Q: What does HSE06 give for an As dangling bond (backed by one Al, one Ga and one In) with S in place of the As near the interface of Al2O3 on As-terminated In0.5Ga0.5As(001) (1.1 Å into the In0.5Ga0.5As from interface 1, the upper As-terminated (001) face of In0.5Ga0.5As against Al2O3) (remark: one site in one model; not checked against measurements)?
A: The passivation reaction energy (negative if exothermic) exchanging atoms with orthorhombic S8 and grey As (Fermi level at mid-gap of In0.5Ga0.5As) is -1.24 eV.